DFT results

crystal  symmetry  experiment  method  formation enthalpy [eV per atom]
Sr5Ca  P4/mmm  -  WC  -0.02
K2NiF4-type Ca2SiO4  -  Ca2SiO4 (phase not stated): formation enthalpy = -2328.4 kJ/mol (298 K)  DFT-r2SCAN  -3.21